Computed values

When the reaction Hf-O + CH3OH → Hf-OCH3 + H-O of one molecule with one Hf-O bond in amorphous HfSiO4 (at one 2.11 Å bond picked as typical, with the attacked Hf bonded to 6 O, and the leaving O to 1 Si and 2 Hf at angles of 92° and 135° to the bond) is calculated with PBE0-D3(BJ) on r2SCAN+rVV10 geometries (remark: a learned potential made the glass; the attacked bond doesn't fully break), the calculated gamma-point energy gap of the simulation cell at the TS geometry is 6.14 eV and the calculated cell bandgap at the Γ point after the reaction is 6.31 eV. We ran PBE0-D3(BJ) on r2SCAN+rVV10 geometries on the reaction Si-O + NH3 → Si-NH2 + H-O of one molecule with one Si-O bond in densified vitreous SiO₂ (single 1.64 Å bond picked for low TS energy, attacked Si 4-fold coordinated by O, leaving O 2-fold coordinated by Si, bond angle at that O 122°) (remark: the glass is a bond-switching model) and found that its calculated supercell bandgap at the Γ point prior to insertion of the molecule is 8.19 eV, its calculated Γ-point band gap of the supercell in the pre-reaction complex is 7.91 eV, its calculated gamma-point energy gap of the simulation cell at the TS geometry is 7.30 eV and its calculated cell bandgap at the Γ point after the reaction is 7.45 eV. When the reaction Zn-O + H2 → Zn-H + H-O of one molecule with one Zn-O bond in vitreous ZnSnO₃ (attack on Zn in one ZnO4 unit, breaking a representative 2.07 Å bond to O with 3 Zn and 1 Sn neighbors at 80°, 109° and 125° to that bond) is calculated with PBE0-D3(BJ) on r2SCAN+rVV10 geometries (remark: a learned potential made the glass; reducing the cations instead may be far more favourable), the calculated cell bandgap at the Γ point after the reaction is 2.52 eV. We ran PBE0-D3(BJ) on r2SCAN+rVV10 geometries on the reaction Si-N + H2 → Si-H + H-N of one molecule with one Si-N bond in hydrogenated a-SiCN containing 21 atom % H (Si₄₆N₃₂C₂₆H₂₈ supercell) (at one 1.84 Å bond picked for a low product, with the attacked Si bonded to 1 N and 3 C, and the leaving N to 3 Si at angles of 84° and 132° to the bond) (remark: the glass is a bond-switching model; this glass's gap and easiest reactions may be those of defects) and found that its calculated supercell bandgap at the Γ point prior to insertion of the molecule is 4.65 eV, its calculated Γ-point band gap of the supercell in the pre-reaction complex is 4.63 eV, its calculated gamma-point energy gap of the simulation cell at the TS geometry is 4.67 eV and its calculated cell bandgap at the Γ point after the reaction is 4.74 eV. We ran r2SCAN+rVV10 on the reaction Si-N + CH3OH → Si-OCH3 + H-N of one molecule with one Si-N bond in vitreous Si₂N₂O (one scissile bond (1.74 Å) chosen for a low-lying product state, attacked Si centre bound to 1 O and 3 N, leaving-group N bound to 3 Si at 115° and 121° to the scissile bond) (remark: a learned potential made the glass; the attacked bond doesn't fully break) and found that its calculated gamma-point energy gap of the simulation cell at the TS geometry is 3.44 eV and its calculated cell bandgap at the Γ point after the reaction is 3.62 eV. When the reaction Ge-Se + NH3 → Ge-NH2 + H-Se of one molecule with one Ge-Se bond in vitreous GeSe (single typical site: bond length 2.4 Å, Ge under attack with 4 Se neighbors, departing Se with 2 Ge neighbors and a bond angle of 98°) is calculated with PBE0-D3(BJ) on r2SCAN+rVV10 geometries (remark: a learned potential made the glass), the calculated supercell bandgap at the Γ point prior to insertion of the molecule is 1.92 eV, the calculated Γ-point band gap of the supercell in the pre-reaction complex is 1.95 eV and the calculated cell bandgap at the Γ point after the reaction is 1.83 eV. We ran PBE0-D3(BJ) on r2SCAN+rVV10 geometries on the reaction In-O + CH3OH → In-OCH3 + H-O of one molecule with one In-O bond in vitreous In₂O₃ (one typical reaction site, bond length 2.19 Å, first shell of the attacked In: 6 O, of the leaving O: 4 In at 97°, 98° and 99° to the bond) (remark: a learned potential made the glass; the molecule splits at another bond first; the attacked bond doesn't fully break) and found that its calculated cell bandgap at the Γ point after the reaction is 2.68 eV. We ran r2SCAN+rVV10 on the reaction Ga-O + H2O → Ga-OH + H-O of one molecule with one Ga-O bond in vitreous InGaZnO₄ (at one 2.13 Å bond picked for a low transition state, with the attacked Ga bonded to 5 O, and the leaving O to 2 Zn, 1 In and 1 Ga at angles of 93°, 121° and 129° to the bond) (remark: a learned potential made the glass; the molecule falls apart with no barrier) and found that its calculated cell bandgap at the Γ point after the reaction is 1.35 eV.